Computed values

| Formula | Space group | Case | Theory | Remark | Result |
|---|---|---|---|---|---|
| WSTe | P3m1, trigonal | As atom occupying a Te lattice site (As_Te) (site 1 of 4), 1-in-12 replacement | r2SCAN+D3(BJ) | doubtful | density of states N(E) averaged over approximately E_F ± 0.4 eV 0.174 states/eV per atom |
| TaSiC2 | P63mc, hexagonal | Al atom occupying a Si lattice site (Al_Si), 1-in-8 replacement | LDA | - | density of states N(E) averaged over approximately E_F ± 0.4 eV 0.337 states/eV per atom |
| Heusler SnFe2Ti | Fm-3m, cubic | Al atom occupying a Sn lattice site (Al_Sn), x_Al = 25% | LDA | - | density of states N(E) averaged over approximately E_F ± 0.4 eV 0.488 states/eV per atom |
| NbHfCN | P4/mmm, tetragonal | - | r2SCAN | - | density of states N(E) averaged over approximately E_F ± 0.4 eV 0.351 states/eV per atom |
| ordered TiTa0.5Nb0.5SiGe | Pmm2, orthorhombic | - | PBE | - | density of states N(E) averaged over approximately E_F ± 0.4 eV 0.505 states/eV per atom; energy of mixing ΔE_mix (reference states: TiNbSiGe and TiTaSiGe, both in space group Pmmn) -0.422 meV atom⁻¹ |
| Fe4RhCo3 | P4/mmm | - | r2SCAN | - | density of states N(E) averaged over approximately E_F ± 0.4 eV 0.465 states/eV per atom; spin polarization near the Fermi level -41.02 %; maximum spin magnetic moment on a single atom 3.134 μB |
| Ta5Ge3 | Fmmm | neutral Ta vacancy (11-fold site), 32-atom cell | PBE | doubtful: the average over energy may be far from the value at the Fermi level itself, and can even change the other way | density of states N(E) averaged over approximately E_F ± 0.4 eV 0.371 states/eV per atom |
| Hf2S | P63/mmc, hexagonal | Zr atom occupying a Hf lattice site (Zr_Hf), 6.25% Zr doping, -0.8% biaxial strain in the (0001) plane | PBE | - | density of states N(E) averaged over approximately E_F ± 0.4 eV 0.446 states/eV per atom |